Calculated properties

Crystal, Symmetry, Case, Functional, Result
Co2VTi, "Pmm2, orthorhombic", -1.2% (001) biaxial strain, DFT (PBE), maximum first-shell bond length around titanium 3.225 angstrom; out-of-plane strain ε⊥ for the (001) orientation 1.264 %
Ta3Nb2VN6, P3, -1.2% biaxial strain in the (0001) plane, MACE-MPA-0 (machine-learned potential), mean atomic volume 10.8 Å³ per atom
ZrHfSi2, P21/m, -, DFT (PBEsol), crystal density 7.968 g/cm3; average nearest-neighbour interatomic distance 2.578 angstrom; a 5.239 angstrom; b 3.766 angstrom; unit cell dimension c 6.883 angstrom; conventional unit-cell parameter β 90.20 °
AlMg3, "Pm-3m, cubic", -, r2SCAN+rVV10, "near-Fermi-level density of states (DOS, window half-width ≈ 0.2 eV) 0.373 states/eV per atom; average band velocity magnitude at EF 10.49 10⁵ m/s; modulus of rigidity (Hill average) 27.67 GPa; E_VRH 69.74 GPa; elastic modulus C11 77.84 GPa; elastic modulus C12 33.85 GPa"